Simulation summary

With AM05, we obtain for MnPtNi₄ in Cmmm (+1.5% axial strain in the [100] direction) a magnetization M of 1.04 μ_B/atom.

With DFT (PBEsol), we obtain for Ti₂TaAlC₂ in P6₃mc a density of states within about 0.4 eV of the Fermi energy of 0.326 states/eV per atom, a G_Hill of 144.5 GPa, a Hill Young's modulus E_H of 344.9 GPa, an elastic stiffness constant C11 of 385.7 GPa, an elastic stiffness constant C12 of 82.20 GPa and an elastic stiffness constant C13 of 106.1 GPa.

With DFT (PBEsol), we obtain for CoAsTe in Pmn21 a lowest optical-branch frequency at the BZ center (negative for an imaginary mode) of 118.8 cm⁻¹, an EPC constant λ of 0.095 and a mean free path of electrons at 300 K of 20.81 nm.

With HISS, we obtain for VGeP in P4/nmm an elastic stiffness constant C33 of 462.9 GPa, an elastic stiffness constant C44 of 114.9 GPa, a Poisson's ratio (Hill) of 0.191, a v_L (polycrystal) of 7.626 km s⁻¹, a transverse sound velocity v_t of the polycrystalline aggregate of 4.711 km s⁻¹ and a Θ_D (elastic) of 647.9 K.

Calculations on LiNbO3-type ZnGeO3 in R3c (+2% uniaxial strain along [11-20]) with DFT-LDA yield an E_strain of 3.730 meV atom⁻¹ and an axial stress under uniaxial loading (tensile positive) of 6.415 GPa.

Calculations on SnTiO₃ in P2₁/m (biaxial ε_∥ = +2.4%, (010) plane) with HSE06+BSE yield an E_B of the lowest-lying direct exciton of 0.502 eV, an energy of the lowest optically active exciton of 2.851 eV and a n(589 nm) with excitonic effects of 2.510.

Calculations on WNi₃In₂ in P4/mmm with SevenNet-0 (machine-learned potential) (remark: doubtful: it relaxed to a cell whose proportions differ from the given one's by over 8%; without LO-TO splitting) yield a top zone-centre optical mode of 195 cm⁻¹.

With r2SCAN meta-GGA, we obtain for Hf5Pd in P4/mmm a volume of 20.9 Å³/atom.

Calculations on Ca₃Pt₂Au in P4/mmm with MACE-MPA-0 (machine-learned potential) yield an elastic stiffness constant C44 of 31.52 GPa, a Poisson's ratio (Hill) of 0.320, a v_L (polycrystal) of 3.283 km s⁻¹, a transverse sound velocity v_t of the polycrystalline aggregate of 1.688 km s⁻¹ and a Θ_D (elastic) of 200.5 K.

Calculations on Ag3In2 in P-3m1 with HSE06 hybrid DFT (remark: doubtful: it includes the strain energy of another functional's geometry) yield an enthalpy of formation of -0.03 eV atom⁻¹.

Calculations on Cu₂Al₇ in P3̄1m with HISS (remark: doubtful) yield a density of states within about 0.2 eV of the Fermi energy of 0.250 states/eV per atom.

Calculations on Ba2ZrGeO6 in P4/mmm with HSE06 hybrid DFT yield a D_calc of 6.631 g/cm^3, an average nearest-neighbor distance of 2.132 Å, a lattice parameter a of 4.106 Å, a length of lattice vector c of 7.938 Å and an average distance from the Ge site to its 6 nearest neighbors of 1.981 Å.

Calculations on MgAu₂Al in P4/mmm with DFT (PBEsol) yield an enthalpy of formation of -0.49 eV atom⁻¹.

Calculations on CsAuS₂ in P4/mbm with PET-MAD-S 1.6+D3(BJ) (machine-learned potential) (remark: without LO-TO splitting) yield a top zone-centre optical mode of 333 cm⁻¹.

Calculations on NaGaAs in C2/m (under +3.38% shear between [001] and [010]) with PBEsol+D3 yield an E_strain of 0.385 meV atom⁻¹ and a shear stress of 0.154 GPa.

Calculations on Ga2CS in P-4m2 with HSE06 hybrid DFT yield a calculated direct band gap of 2.608 eV.